BEEF-vdW predicts that Lu2MnSe4 [Fd-3m] has a maximum atom-resolved spin moment of 4.266 μB.